Simulation summary

compound  symmetry  system  method  remark  result
fluorinated (-111) surface of monoclinic HfO2 with 18.3 F atoms per nm²  -  surface F atom (bonded to Hf; 0.5 Å below the adsorbate-free surface's top heavy atom) beside intact adsorbed RuO4, surface concentration Γ = 0.76 nm⁻²  PBEsol ΔSCF on r²SCAN+rVV10 geometries  its lab check passed, but had no case like this; the surface is metastable, as it has a lower form; a bond of the surface opens  F 1s BE (vs. E_vac of the adsorbate-free surface, one-point calibration to experiment) 691.06 eV
hydrogen transfer from adsorbed SiHN(C(CH3)(NCH3))(CH3) to the Ru/Si-terminated CsCl-type RuSi(110) surface leaving adsorbed SiN(C(CH3)(NCH3))(CH3)  -  -  rev-vdW-DF2  -  Si–H distance in the transition state, breaking bond 2.09 Å; magnitude of the imaginary frequency at the transition state in the rigid-slab approximation 758 1/cm; net atomic Bader charges summed over the adsorbate in the transition state -1.35 e; ZPE correction to E_a,fwd -0.11 eV
polar orthorhombic (Pca21) ZrO2 with Al on 6.25% of the cation sites and Ta on 6.25% of the cation sites  -  stress-free, one Zr28Al2Ta2O64 SQS, homogeneous ferroelectric reversal, oxygen shifting across the cation planes via the Pbcm phase  DFT (LDA)  not checked against measurements  activation barrier for ferroelectric switching 122.8 meV per formula unit; reaction energy of polarization switching, E_final − E_initial, without dopant rearrangement 2.9 meV per formula unit; P_s = ΔP/2 along the c axis 72.3 μC cm⁻²
AlN (wurtzite), Mg content 12.5% and Hf content 12.5% of cation sites  -  cell relaxed to zero stress, single Al36Mg6Hf6N48 SQS, lowest-energy polarization inversion path found with no imposed uniformity, 48 f.u.  r²SCAN+rVV10  -  cell volume per cation at the saddle point 22.61 Å^3; (c/a)_TS 1.566; calculated electronic band gap (at the transition state) 2.89 eV
antipolar orthorhombic (Pbca) Hf0.5Zr0.5O2 with Ga on 6.25% of the cation sites and Ta on 6.25% of the cation sites  -  stress-free, one quasi-random Hf14Zr14Ga2Ta2O64 cell  r²SCAN+rVV10  -  Bader charge of Ga (average) 2.02 e; Bader charge of Hf (average) 2.73 e; Bader charge of Zr (average) 2.69 e; Bader charge of Ta (average) 3.04 e; Bader charge of O (average) -1.34 e
sinoite (disilicon dinitride oxide)  -  Al_Si-H_i pair, charge +1, spin 1/2, about C1 symmetry, nucleus: Al with 1 O at 1.68 Å and 3 N at 1.78 to 1.93 Å, part of the defect, 1.88 Å from the atom with the most spin  PBEsol on HSE06 geometries  the sign means little, as η is near 1  ²⁷Al C_Q -11.1 MHz
gaseous Be(OH)2⁺  -  doublet, cation of: dihydroxoberyllium  ωB97X-D3(BJ)  -  Hirshfeld charge on Be 0.67 e; minimum Hirshfeld fragment charge q(OH) of one hydroxo ligand -0.05 e; most positive Hirshfeld (stockholder) charge on a coordinated OH group 0.38 e; Hirshfeld atomic spin population of beryllium 0.01; lowest Hirshfeld spin population among the hydroxide ligands 0.12; maximum spin population on an individual hydroxide ligand from Hirshfeld analysis 0.87
α-cristobalite SiO2(101) with 4.9 single silanols per nm², in which 3.7 OH per nm² have been replaced by Cl  -  reaction OH(surface) + HCl(g) → Cl(surface) + H2O(g), 1.63 nm² surface cell  r²SCAN+rVV10  not checked against measurements  average ΔE of reaction over the coverage range from zero to the present coverage 0.19 eV; mean energy of reaction for raising the coverage from 2.5 per nm² to this value 0.20 eV
hexagonal lanthanum sesquioxide  #164  C_La defect, charge +3, spin 1, about C1 symmetry, nucleus: La with 7 O at 2.32 to 2.70 Å, 2.7 Å from the atom with the most spin  PBEsol on HSE06 geometries  a lower, rearranged state exists; not fully relaxed; the isotropic part lacks core polarization  isotropic part of the ¹³⁹La hyperfine tensor -13.4 MHz; anisotropic HF constant b of ¹³⁹La (defined by A∥ = a + 2b) 12.7 MHz
slab model of the orthorhombic Pca21 ZrO2 (100) surface (free-standing, 6 cation layers)  -  polar c axis, coverage of 4 H2O per 26 Å² on each face  r²SCAN+rVV10  not checked against measurements; some molecules are loosely bound and turn easily; sensitive to the arrangement of H  mean Bader charge of H2O bound to no cations (at the face with the lower vacuum level) 0.00 e
amorphous InGaZnO4 (cooled at 3 K/ps)  -  Ga atom (with a share of the trapped electrons; neighbours O at 1.94, 1.94 and 1.96 Å; nearest metal Zn at 2.44 Å; 1.39 Å from the defect) at an O vacancy (charge 0; the missing O was bonded to 1 Ga and 2 Zn; nearest metals Ga at 1.4 Å, Zn at 1.8 Å, Zn at 1.9 Å, Ga at 2.9 Å and Ga at 3.0 Å)  DFT-r2SCAN  a learned potential made the glass  gain ΔN_s in sphere-integrated s-state occupation, referenced to the same atom in the defect-free system 0.12
(3-dimethylaminopropyl)dimethylindium adsorbed on hydroxylated α-Al2O3(0001), with 15.3 bridging OH per nm²  -  coverage 0.73 × 10¹⁴ cm⁻², molecular state  r²SCAN+rVV10  -  total Bader charge summed over the adsorbate atoms, net of nuclear charge 0.01 e; ΔE_vac on adsorption -0.36 eV
non-crystalline Ga2O3  -  O atom (bonded to 3 Ga; 3.30 Å from the defect) at an O vacancy holding one H (charge -1; as H on metal; the missing O was bonded to 3 Ga; nearest metals Ga at 1.3 Å, Ga at 1.8 Å, Ga at 2.5 Å, Ga at 3.0 Å and Ga at 3.1 Å)  LAK on r²SCAN geometries  such values missed their lab check; a learned potential made the glass; metals trap two of the electrons, and in HSE06 such forms are almost never as stable as charge +1  ¹⁷O quadrupole coupling constant (C_Q) 4.93 MHz
homogeneous gas reaction MoO2Cl2 + Si2H6 → MoO(SiH3O)(SiH3)Cl2 (addition route)  -  -  ωB97M-V//ωB97X-D3(BJ)  not checked against measurements  activation enthalpy at 298 K relative to the separated reactants on the singlet surface 124.9 kJ/mol
C2H4 adsorbed on bare TiSi2(001), Strukturbericht type C54  -  coverage 0.64 × 10¹⁴ cm⁻², molecular state  r²SCAN+rVV10  the thin slab distorts; the surface is metastable, as it has a lower form  shortest C_ads–Ti_surf bond distance 2.74 Å; shortest C_ads–Si_surf bond distance 1.96 Å; largest change in d(C–C) from the free to the adsorbed molecule 0.193 Å; largest C-H bond length change, adsorbed minus free molecule 0.037 Å
Cu (copper)  #225  He interstitial at the (111) coherent twin boundary  RPBE on r²SCAN geometries  not checked against measurements  minimum segregation energy over the fault sites (E_seg < 0 when bound) -0.031 eV
clean W(110)  -  reaction C5HF6O2* + H2O → Hhfac + OH* at a full inhibitor layer of hexafluoroacetylacetone (enol) (bound by Hhfac → C5HO2F6* + ½ H2; 2.0 per nm²), 1.48 nm² supercell  r²SCAN+rVV10  this method missed its lab check on layers' densities and losses  activation barrier relative to the adsorbed state 0.64 eV; E_TS relative to the separated reactants -0.49 eV; reaction energy to the adsorbed products, relative to the separated reactants -0.68 eV; ΔE_r for non-interacting reactants going to non-interacting products 3.03 eV; energy of desorption of the volatile product 3.71 eV
wurtzite GaN with Mg on 25% of the cation sites and Nb on 12.5% of the cation sites  -  stress-free, one quasi-random Ga30Mg12Nb6N48 cell, uniform polarization reversal through the layered hexagonal structure  DFT (LDA)  the same calculation in r2SCAN+rVV10 missed its lab check; real films switch at far lower fields  intrinsic coercive field from max. dE/dP along the path, forward switching 20.2 MV/cm; E_c (intrinsic, max. path slope, backward) 19.5 MV/cm
O-precovered Ru(0001) (0.25 ML, hcp sites, 2×2)  -  Cl atom (bonded to 3 Ru of the surface) of reacted SnCl4 (split into Cl3Sn (on O and Ru) and Cl (on Ru)), surface concentration Γ = 0.99 nm⁻²  r²SCAN+rVV10  other products may be lower  shortest Cl–Ru_surf bond distance 2.46 Å; maximum bond length r_max(Cl–Ru_surf) 2.51 Å; vertical distance above the highest heavy atom of the adsorbate-free surface 0.8 Å
breakup of surface-bound CCHCHCCHC into adsorbed CHCCHCHC and a C adatom on the (111) face of rhodium already carrying 4.0 nitrogen atoms per square nanometer  -  surface cell area 1.01 nm²  optB88-vdW//rev-vdW-DF2  the same calculation in rev-vdW-DF2 missed its lab check on clean surfaces' barriers; the layer rearranges into a higher form than its reference, and a lower one may exist  barrier height from the adsorbed reactant to the transition state 1.38 eV; reverse activation barrier from the separately adsorbed products 1.18 eV; transition-state energy relative to that on the clean surface, both referenced to the gas phase 0.99 eV
GaH + F⁺ + 2e⁻ channel in the electron ionization of gas-phase GaHF  -  -  CCSD(T)//ωB97X-D3(BJ)  not checked against measurements  thermochemical threshold at 0 K 21.32 eV
amorphous In-Ga-Zn oxide (In:Ga:Zn = 2:1:1)  -  In atom (bonded to 6 O at 2.11 to 2.21 Å), defect-free, quenched sample 5  LAK on r²SCAN geometries  such values missed their lab check, which had only other elements; a learned potential made the glass  ¹¹⁵In NQCC (C_Q) 111 MHz
a-InZnO (In:Zn = 1:1)  -  Zn atom (bonded to 4 O; 2.58 Å from the defect) at an O vacancy holding two H (charge +2; as one H on metal and a hydroxyl; the missing O was bonded to 4 In; nearest metals In at 2.0 Å, In at 2.1 Å, In at 2.4 Å, In at 2.6 Å and In at 3.5 Å)  LAK on r²SCAN geometries  such values missed their lab check; a learned potential made the glass  ⁶⁷Zn quadrupole coupling constant (C_Q) -21.7 MHz
Mo(CH3)Br3* dissociation into MoBr3* and CH3* on Mo(110)  -  -  harmonic transition-state theory on r²SCAN+rVV10//rev-vdW-DF2  the same calculation in rev-vdW-DF2 missed its lab check on barriers; the path may rise further; only an estimate, as no saddle converged; a reactant or product has no intact minimum; further bonds break past the saddle  log10 of the forward rate constant in s⁻¹ at 200 °C 12.0; log10 of the forward rate constant in s⁻¹ at 300 °C 12.0; log10 of the forward rate constant in s⁻¹ at 400 °C 12.1
Si-terminated fluorite NiSi2(111) / 4 atomic planes of hcp Ru(0001) / Si-terminated fluorite NiSi2(111) junction  -  stacking sequence from the bottom, 7:13:7 surface-cell match, coherency strain at most 2.2%, relative azimuthal rotation of close-packed rows between neighbours 5° then 5°, untwinned leads of identical orientation  DFT-r2SCAN  an idealized interface  interlayer spacing (between the Ru and the upper NiSi2) 1.88 Å; shortest distance from Ru atoms in the ruthenium layer to Si atoms in the upper NiSi2 2.26 Å; shortest distance from Ru atoms in the ruthenium layer to Ni atoms in the upper NiSi2 2.76 Å
a-GaZnO (Ga:Zn = 2:1)  -  Ga atom (bonded to 4 O and 1 H; to 5 O without the defect; 1.87 Å from the defect) at an O vacancy holding one H (charge +1; as H on metal; the missing O was bonded to 3 Ga; nearest metals Ga at 1.8 Å, Ga at 2.0 Å, Ga at 2.3 Å, Ga at 3.3 Å and Zn at 3.4 Å)  HSE06 on r²SCAN geometries  such values missed their lab check; a learned potential made the glass  ⁷¹Ga quadrupolar coupling constant C_Q 24.5 MHz
the gas-phase dissociation Si(O)Me2⁺ → Si(O)Me⁺ + CH3  -  -  ωB97M-V//ωB97X-D3(BJ)  not checked against measurements  0 K dissociation energy 2.38 eV
a-GaZnO (Ga:Zn = 5:1)  -  O atom (bonded to 3 Ga; 3.84 Å from the defect) at an O vacancy (charge 0; the missing O was bonded to 2 Ga and 2 Zn; nearest metals Ga at 1.5 Å, Ga at 1.7 Å, Zn at 2.5 Å, Zn at 2.6 Å and Ga at 3.3 Å)  DFT-r2SCAN  such values missed their lab check; a learned potential made the glass  ¹⁷O quadrupole coupling constant (C_Q) -5.65 MHz; quadrupolar asymmetry 0.82
Al/Ni-terminated NiAl(110) with one Ni atom 4.2 Å below the surface replaced by Ag  -  -  BEEF-vdW on rescaled rev-vdW-DF2 geometries  the same calculation in rev-vdW-DF2 missed its lab check on pure metals  incorporation energy of Ag in place of Ni with respect to crystalline Ag and ferromagnetic crystalline Ni 1.88 eV
diffusion of the interstitial Al in bulk rock-salt TiN  -  -  RPBE  not checked against measurements  activation barrier for migration 1.75 eV
Sn_Ta defect 4.2 Å beneath the Si-terminated (10-12) surface of TaSi2  -  -  BEEF-vdW on rescaled rev-vdW-DF2 geometries  the same calculation in rev-vdW-DF2 missed its lab check on pure metals; metastable, as a structure with a displaced host atom lies lower  E_sub (Sn replacing Ta, solid α-Sn and solid Ta references) 5.01 eV
gas-phase ion-pair formation e⁻ + AcOMe → CH3OCO⁺ + CH3⁻ + e⁻  -  parent molecule: methyl acetate  CCSD(T)//ωB97X-D3(BJ)  not checked against measurements  thermochemical threshold at 0 K 11.32 eV